| Crystal | System | Theory | Remark | Activation energy from the adsorbed reactant [eV] | Transition-state level on the energy profile, with the gas-phase reactant as zero [eV] |
|---|---|---|---|---|---|
| Al(dmap)Cl2* → AlCl2* + dmap* on the Al-terminated Ni2Al3(10-11) surface | dmap: 1-dimethylamino-2-propoxide | RPBE//rev-vdW-DF2 | DFT didn't follow the whole path | 1.04 | 0.32 |